Computed values

When Pt4In in I4/m is calculated with mBEEF, the electronic density of states near the Fermi level (within about 0.2 eV) is 1.066 states/eV per atom. When Ti substituting for vanadium (Ti_V) (site 4 of 4) in barium vanadium oxide (Ba₈V₇O₂₂) in R-3m (site fraction 1/7) is calculated with HSE03, the net spin magnetic moment per cell is 6 μ_B and the maximum local spin moment is 1.948 μ_B.